Simulation summary

| Compound | Symmetry | Case | Method | Result |
|---|---|---|---|---|
| ordered Cs$_{0.5}$Rb$_{0.5}$H | #123 | - | AM05 | single-crystal elastic constant C13 -2.79 GPa; single-crystal elastic constant C33 42.04 GPa; single-crystal elastic constant C44 3.63 GPa; isotropic Poisson ratio (VRH) 0.212; polycrystalline longitudinal elastic wave velocity v$_{l}$ 2.567 km/s; shear sound speed (polycrystalline) 1.551 km/s |
| FeIrNi6 | P4/mmm | - | DFT (LDA) | single-crystal elastic constant C13 215.3 GPa; single-crystal elastic constant C33 332.3 GPa; single-crystal elastic constant C44 149.9 GPa; maximum spin magnetic moment on a single atom 2.750 μB; orbital magnetic moment μ$_{L}$ of the most magnetic species 0.049 μB; isotropic Poisson ratio (VRH) 0.320 |
| CoTeBr | P3m1 | - | r²SCAN+rVV10 | single-crystal elastic constant C13 12.22 GPa; single-crystal elastic constant C33 26.89 GPa; single-crystal elastic constant C44 5.71 GPa; isotropic Poisson ratio (VRH) 0.281 |
| Pt3GdGe | P4mm, No. 99 | - | HISS | single-crystal elastic constant C13 95.02 GPa; single-crystal elastic constant C33 224.2 GPa; single-crystal elastic constant C44 46.74 GPa; maximum spin magnetic moment on a single atom 7.087 μB; isotropic Poisson ratio (VRH) 0.307; polycrystalline longitudinal elastic wave velocity v$_{l}$ 3.888 km/s |
| ScInGaAlSe6 | R3 | - | DFT (r2SCAN) | single-crystal elastic constant C13 22.73 GPa; single-crystal elastic constant C33 82.42 GPa; single-crystal elastic constant C44 10.98 GPa; isotropic Poisson ratio (VRH) 0.332; polycrystalline longitudinal elastic wave velocity v$_{l}$ 3.715 km/s; shear sound speed (polycrystalline) 1.863 km/s |
| La$_{2}$Cs$_{2}$TeSe$_{3}$ | #156 | - | optPBE-vdW | single-crystal elastic constant C13 19.02 GPa; single-crystal elastic constant C33 51.74 GPa; single-crystal elastic constant C44 17.34 GPa; isotropic Poisson ratio (VRH) 0.268; polycrystalline longitudinal elastic wave velocity v$_{l}$ 3.268 km/s; shear sound speed (polycrystalline) 1.839 km/s |
| WOs2Ni | P4/mmm | on the lattice of WFe2Ni | DFT-PBEsol | single-crystal elastic constant C13 583.7 GPa; single-crystal elastic constant C33 933.2 GPa; single-crystal elastic constant C44 394.0 GPa; maximum spin magnetic moment on a single atom 0.000 μB; isotropic Poisson ratio (VRH) 0.309; polycrystalline longitudinal elastic wave velocity v$_{l}$ 6.994 km/s |
| Ru$_{3}$Ta | #139 | - | DFT-PBEsol | single-crystal elastic constant C13 230.4 GPa; single-crystal elastic constant C33 446.2 GPa; single-crystal elastic constant C44 187.3 GPa; isotropic Poisson ratio (VRH) 0.295; polycrystalline longitudinal elastic wave velocity v$_{l}$ 5.954 km/s; shear sound speed (polycrystalline) 3.209 km/s |
| Zn$_{2}$BeMgTe$_{4}$ | #156 | - | DFT-PBEsol | single-crystal elastic constant C13 27.45 GPa; single-crystal elastic constant C33 99.63 GPa; single-crystal elastic constant C44 15.74 GPa; isotropic Poisson ratio (VRH) 0.309; polycrystalline longitudinal elastic wave velocity v$_{l}$ 3.864 km/s; shear sound speed (polycrystalline) 2.030 km/s |
| TiCoNi2Ge2 | P4mm | on the lattice of TiPdNi2Ge2 | DFT-PBEsol | single-crystal elastic constant C13 101.2 GPa; single-crystal elastic constant C33 214.2 GPa; single-crystal elastic constant C44 31.08 GPa; maximum spin magnetic moment on a single atom 1.217 μB; isotropic Poisson ratio (VRH) 0.349; polycrystalline longitudinal elastic wave velocity v$_{l}$ 4.915 km/s |
| Fe$_{2}$NbV$_{3}$ | #123 | - | DFT-PBEsol | single-crystal elastic constant C13 192.4 GPa; single-crystal elastic constant C33 232.3 GPa; single-crystal elastic constant C44 51.52 GPa; maximum spin magnetic moment on a single atom 0.942 μB; isotropic Poisson ratio (VRH) 0.417; polycrystalline longitudinal elastic wave velocity v$_{l}$ 5.771 km/s |
| InK$_{2}$ | #191 | - | DFT (r2SCAN) | single-crystal elastic constant C13 3.55 GPa; single-crystal elastic constant C33 16.90 GPa; single-crystal elastic constant C44 3.20 GPa; isotropic Poisson ratio (VRH) 0.293; polycrystalline longitudinal elastic wave velocity v$_{l}$ 2.541 km/s; shear sound speed (polycrystalline) 1.374 km/s |